An O atom (bonded to 2 In and 2 Zn; 3.64 Å from the defect) at interstitial H (charge +1; as a hydroxyl; nearest metals Zn at 2.5 Å, In at 2.6 Å, In at 2.6 Å, In at 3.0 Å and Zn at 3.2 Å) in amorphous InZnO_x (In/Zn = 5/1) was studied in HSE06 on r2SCAN geometries (remark: such values missed their lab check; a learned potential made the glass; the sign means little, as η is near 1), where its C_Q(¹⁷O) equals -1.76 MHz.
An O atom (neighbours In at 2.13 Å (which has 5 O), In at 2.17 Å (6 O), In at 2.33 Å (4 O), In at 2.33 Å (6 O); 2.11 Å from the defect) at an O vacancy holding one H (charge -1; as H on metal; the missing O was bonded to 3 In and 1 Ga; nearest metals In at 1.9 Å, In at 2.0 Å, Ga at 2.1 Å, In at 2.7 Å and Ga at 3.7 Å) in amorphous InGaO_x (In/Ga = 3/1) was studied in HSE06 on r2SCAN geometries (remark: such values missed their lab check; a learned potential made the glass; it may ionize in a larger cell; metals trap two of the electrons, and in HSE06 such forms are almost never as stable as charge +1; the sign means little, as η is near 1), where its C_Q(¹⁷O) equals 1.67 MHz and its EFG asymmetry parameter η equals 0.99.
An O atom (bonded to 1 Ga and 2 Zn; 2.93 Å from the defect) at an O vacancy holding one H (charge +1; as H on metal; the missing O was bonded to 1 Ga and 2 Zn; nearest metals Zn at 2.0 Å, Ga at 2.1 Å, Zn at 2.3 Å, Ga at 2.9 Å and Ga at 3.2 Å) in amorphous Ga-Zn oxide (Ga:Zn = 1:1) was studied in r2SCAN meta-GGA (remark: such values missed their lab check; a learned potential made the glass), where its C_Q(¹⁷O) equals 5.25 MHz and its EFG asymmetry parameter η equals 0.74.
An O atom (of a hydroxyl; neighbours Ga at 1.90 Å (which has 4 O), In at 2.27 Å (6 O), In at 2.60 Å (6 O); H at 0.973 Å; 0.97 Å from the defect) at interstitial H (charge -1; as a hydroxyl; nearest metals Ga at 2.5 Å, In at 2.7 Å, In at 3.0 Å, Ga at 3.1 Å and Zn at 3.1 Å) in amorphous phase of In-Ga-Zn-O with 1:2:1 cation stoichiometry was studied in r2SCAN meta-GGA (remark: such values missed their lab check; a learned potential made the glass; it may ionize in a larger cell; metals trap two of the electrons, and in HSE06 such forms are almost never as stable as charge +1), where its C_Q(¹⁷O) equals -6.36 MHz and its EFG asymmetry parameter η equals 0.73.